formula & space group & system & method & remark & result & experiment \\
\hline
Ag3Pt5 & R-3m, no. 166 & - & LDA & - & calculated band gap 0.00 eV & - \\
ZnSiO3 & P-1 & - & BEEF-vdW & - & bulk modulus 71 GPa & ZnSiO3 (ilmenite): bulk modulus 216 GPa (K' assumed 4, static compression XRD) \\
AlB2-type TiB2 & P6/mmm & -1.2% biaxial strain in the (10-10) plane & PBEsol & - & density of states within about 0.2 eV of the Fermi level 0.123 states/eV per atom; energy relative to the unstrained cell 5.134 meV/atom; mean in-plane stress, positive in tension -8.399 GPa & - \\
HfSSe & P3m1, no. 156 & ε_biax = -2.4% in the (0001) plane & r2SCAN & - & calculated band gap 0.26 eV & - \\
ZnRhHf4 & P4/mmm, no. 123 & ε_biax = +3% in the (001) plane & optB86b-vdW & - & volume 19.3 Å³ per atom & - \\
half-Heusler IrTaGe & - & - & PBEsol & - & static dielectric constant 25.8 & - \\
RhPtZnCd & Pmmm & - & HSE06 & - & formation energy -0.44 eV per atom & - \\
Al4CO4 & I-4 & - & HISS & - & elastic constant C13 116.6 GPa; elastic constant C33 194.2 GPa; elastic constant C44 115.4 GPa; Poisson's ratio (Hill average) 0.280; longitudinal speed of sound in a polycrystal 8.995 km/s; transverse speed of sound in a polycrystal 4.973 km/s & - \\
Li5VO5 & C2/m & on the lattice of Li5NbO5 & CAM-B3LYP & - & calculated band gap 5.89 eV & - \\
AgLuSr2F8 & I4/mmm, no. 139 & - & r2SCAN & doubtful & hole mass (harmonic mean over directions) 7.908 m_e & - \\
YRu2GeSi & I4mm & +3% biaxial strain in the (001) plane, other dimensions held & PET-OMat-S (machine-learned potential) & - & lowest optical phonon at the zone centre (negative if imaginary) 105.5 cm⁻¹ & - \\
Cu2Ti3AgPt4 & Pmmm, no. 47 & - & revTPSS & doubtful: it includes the strain energy of another functional's geometry & energy of mixing from Pt4AgCu5 and Pt4AgTi5 in the Pmmm structure -91.93 meV/atom & - \\
Hg4ZnS2Te3 & R3m & - & Stillinger-Weber (force field) & - & bulk modulus 51 GPa & - \\
Mg2AsSbO6 & R-3, no. 148 & - & r²SCAN+D3(BJ) & - & mean electron effective mass 0.45 electron masses & - \\
Na2YBiSe4 & P2/m & - & PBEsol & doubtful & mean electron effective mass 0.23 electron masses & - \\
Ti3Ir2CuGa2Al & Amm2 & - & SevenNet-0 (machine-learned potential) & - & formation energy -0.69 eV per atom & - \\
InBa2AsO6 & Fm-3m, no. 225 & - & PBEsol & - & lowest optical phonon at the zone centre (negative if imaginary) 89.74 cm⁻¹ & - \\
Ge3P4 & P-43m & on the lattice of Si3P4 & HSE06 & - & calculated band gap 0.46 eV & - \\
RbCd3ZnPAs2 & Pmm2 & - & r²SCANh & - & calculated smallest direct gap 0.981 eV & - \\
MgZn4S5 & I-4 & on the lattice of MgZn4Se5 & r²SCAN+D4 & - & calculated band gap 2.28 eV & - \\
BiKCsF6 & P3m1, no. 156 & - & r2SCAN & - & density of states within about 0.2 eV of the Fermi level 0.511 states/eV per atom & - \\
AgIn2Au & I4mm & - & r2SCAN & - & calculated band gap 0.00 eV & - \\
Ti3AsN2 & P6_3/mmc, no. 194 & - & MACE-MPA-0 (machine-learned potential) & without LO-TO splitting & highest zone-center phonon frequency 533 cm⁻¹ & - \\
TaY3Se7 & Cmcm, no. 63 & - & r²SCAN+D3(BJ) & doubtful & mean electronic relative permittivity 11.19; long-wavelength refractive index (mean over directions) 3.345 & - \\
2-MnP4 & P-1 & +2% biaxial strain in the (010) plane, other dimensions held & r2SCAN & without LO-TO splitting & highest zone-center phonon frequency 501 cm⁻¹ & - \\
Sc2Te & P4/nmm, no. 129 & - & r2SCAN & doubtful: it relaxed to a cell whose proportions differ from the given one's by over 8%; without LO-TO splitting & highest zone-center phonon frequency 221 cm⁻¹ & - \\
TaW2Mo & Imm2 & - & HSE06 & - & volume 16.1 Å³ per atom & - \\
ZrCdSeO6 & P312, no. 149 & - & MACE-MPA-0 (machine-learned potential) & - & bulk modulus 94 GPa & - \\
La2ScCu & P4mm & - & N12 & - & formation energy -0.02 eV per atom & - \\
PdRhIn2 & Fm-3m & - & LDA & - & elastic constant C44 77.21 GPa; Poisson's ratio (Hill average) 0.421 & - \\
Nb2HfYGe2 & P4mm, no. 99 & - & BEEF-vdW & - & density of states within about 0.2 eV of the Fermi level 0.726 states/eV per atom & - \\
ordered Ba0.2Sr0.2Ca0.6Te & Cm, no. 8 & - & r2SCAN & - & formation energy -1.96 eV per atom & - \\